Computed values

* SmPdZn (P-62m): optPBE-vdW electronic DOS in a window of about ±0.2 eV centered on the Fermi energy 2.734 states/eV per atom, near-E$_F$ spin polarization 85.07 %, maximum site-projected spin moment 5.461 μB
* Sc$_2$InN$_3$ (Pmmm), indium-site zinc, 1/4 substitution: HSE06 calculated maximum gap around the Fermi energy 1.555 eV, calculated gap between the highest occupied and lowest unoccupied levels 0.000 eV
* Hf$_2$GaN (R3m), (11-20) surface plane, 9.5 Å slab: r2SCAN+D3(BJ)-ATM work function 3.40 eV
* W$_2$Pt$_3$Pd (Pmm2): HSE06 electronic DOS in a window of about ±0.2 eV centered on the Fermi energy 0.420 states/eV per atom
* AuCu$_2$SiS$_4$ (I-42m), (100) surface plane, 10.7 Å slab: r2SCAN+SOC calculated band gap 0.00 eV
* Sr$_2$TiTaO$_6$ (Fm-3m), neutral nitrogen in an interstitial position, supercell size: 30 atoms, reference: pure elements: HSE06 (remark: doubtful: it includes the strain energy of another functional's geometry) ΔE$_f$ 8.43 eV
* Mo$_6$CdS$_8$ (R-3), sulfur-site oxygen (next to 1 Cd and 3 Mo), 1/16 substitution: GFN1-xTB (tight binding) electronic DOS in a window of about ±0.4 eV centered on the Fermi energy 0.791 states/eV per atom
* ScAl$_2$ (P6$_3$/mmc), scandium-site yttrium, 1/12 substitution: r2SCAN lattice constant a 5.348 Å, cell parameter along the c axis 8.798 Å, mean dopant-site bond length (CN = 16) 3.200 Å, ΔV$_{atom}$/V$_{atom}$ 1.085 %
* BaZn, (110)-oriented slab, thickness of about 11 Å, with substitution of the outermost Ba by Ca: r2SCAN work function 2.96 eV
* Zr7C2N5 (P-1), neutral N vacancy (site 1 of 3), 28-atom cell: r2SCAN+D3(BJ)-ATM electronic DOS in a window of about ±0.4 eV centered on the Fermi energy 0.286 states/eV per atom
* HfPd2In (P4/mmm), Al substituting for In, under +1.6% of biaxial strain in the (001) plane (on the ordered crystal's own axes), 1 in 8: PBEsol substitution energy E$_{sub}$ -0.14 eV
* Y$_2$InP (R-3m), (11-20) surface plane, 3.9 Å slab: PBEsol work function 3.22 eV
* Ta$_5$Mo (Cmmm): PBEsol+DMFT max. long-lived d moment (PM state) 0.069 μB, largest equal-time local magnetic moment of any d shell 1.731 μB, quasiparticle mass enhancement 1/Z 1.017
* IrCo$_5$ (Cm): r2SCAN electronic DOS in a window of about ±0.4 eV centered on the Fermi energy 0.864 states/eV per atom, near-E$_F$ spin polarization -53.58 %, maximum site-projected spin moment 1.947 μB
* A15 Nb3Ge (Pm-3n): HSEsol calculated band gap 0.00 eV [lab value: band gap 0 eV (A15, a metal, no gap)]
* SrV2O6 (C2/m): PBEsol+U (remark: doubtful) m$_e$* 2.08 m_0